- (010) cryolite-type ScNa3Cl6 surface, 10.8 Å thick film: RPBE (remark: doubtful: it includes the strain energy of another functional's geometry) surface energy 0.24 J/m2
- (110) AgLiF2 surface [I-42d, No. 122], 5.5 Å thick film: GGA-PBE mean distance to the nearest neighbour 1.901 Å, distance between the film's outermost nuclei 4.410 Å, shortest distance between two atoms 1.782 Å